With PBEsol, we obtain for the band of the O-H stretch of weakly hydrogen-bonded OH bonded to Si (the higher in wavenumber of 2 such; 2 modes per cell) at the reacting site before the step Hf-O-H* + HfCl4 → Hf-O-HfCl3* + HCl (earlier: HfCl4 binds at O-H and loses Cl as HCl, then H2O replaces the grafted group's Cl with OH, releasing HCl (three times)) on α-cristobalite SiO$_{2}$(101) surface with 4.9 single silanol groups per nm² (cell area 1.6 nm²) (remark: such values missed their lab check in r2SCAN+rVV10) a harmonic vibrational frequency (intensity-weighted average) of 3605 cm⁻¹.